Simulation summary

1. amorphous In-Ta oxide (In:Ta = 5:1): r²SCAN (remark: a learned potential made the glass; not checked against measurements) average length of In-O bonds 2.187 angstrom, average length of Ta-O bonds 2.016 angstrom, average CN of In 5.62, average CN of Ta 6.00, average CN of O 3.41